DFT results

hybrid DFT (HSE06) gives the (010) surface of RbTiBr<sub>3</sub> (rubidium titanium bromide) (P-1) (top layer RbBr, then 2 Br, from the bulk band edges) an E<sub>vac</sub> − E<sub>VBM</sub> of 4.2 eV. DFT (r2SCAN) gives the (110) surface of ordered In<sub>0.5</sub>Al<sub>0.5</sub>N (I-42d) (top layer N, then InAl, from the bulk band edges) an E<sub>vac</sub> − E<sub>VBM</sub> of 5.8 eV. DFT (r2SCAN) predicts that the (011) surface of Ag<sub>2</sub>AlF<sub>7</sub>Zn weberite (top layer 2 F, then F, from the bulk band edges) has an E<sub>vac</sub> − E<sub>VBM</sub> of 7.3 eV. DFT (r2SCAN) gives the (110) surface of Cd2ZnO3 (Imm2) (ending in half a plane of O over Cd, from the bulk band edges) an E<sub>vac</sub> − E<sub>VBM</sub> of 5.5 eV. hybrid DFT (HSE06) predicts that the (10-10) surface of CrO<sub>6</sub>TbTe (P-31c) (top layer Cr (out of CrTe), then half a plane of O, half a plane of O, Te (out of CrTe) and Tb<sub>2</sub>O<sub>4</sub>, from the bulk band edges) (remark: 4f levels left out) has an E<sub>vac</sub> − E<sub>VBM</sub> of 6.8 eV. hybrid DFT (HSE06) predicts that the (0001) surface of swedenborgite Be<sub>4</sub>NaO<sub>7</sub>Sb (top layer Be, then NaO<sub>3</sub>, from the bulk band edges) has an E<sub>vac</sub> − E<sub>VBM</sub> of 6.7 eV. hybrid DFT (HSE06) predicts that the (100) surface of B1 rubidium fluoride (top layer RbF, then RbF, from the bulk band edges) has an E<sub>vac</sub> − E<sub>VBM</sub> of 7.2 eV. hybrid DFT (HSE06) predicts that the (100) surface of ordered Sr<sub>0.5</sub>Ca<sub>0.5</sub>SnO<sub>3</sub> (Pmn2<sub>1</sub>) (top layer 2 O, then 2 Sn, from the bulk band edges) has an E<sub>vac</sub> − E<sub>VBM</sub> of 7.1 eV. hybrid DFT (HSE06) gives the (001) surface of NbP<sub>2</sub>S<sub>8</sub> (P-4n2) (top layer 2 S, then P, from the bulk band edges) an E<sub>vac</sub> − E<sub>VBM</sub> of 6.0 eV. DFT (r2SCAN) predicts that the (010) surface of AsK<sub>3</sub>S<sub>11</sub>Ta<sub>2</sub> (Cc) (top layer S, then 2 K, from the bulk band edges) has an E<sub>vac</sub> − E<sub>VBM</sub> of 5.0 eV. DFT (r2SCAN) gives the (111) surface of La7GdO12 (I212121) (ending in 3 O over 3 O and 3 O, from the bulk band edges) an E<sub>vac</sub> − E<sub>VBM</sub> of 5.4 eV. hybrid DFT (HSE06) predicts that the (001) surface of SmCrS3 (Pnma) (ending in S over Sm, from the bulk band edges) (remark: 4f levels left out) has an E<sub>vac</sub> − E<sub>VBM</sub> of 5.4 eV.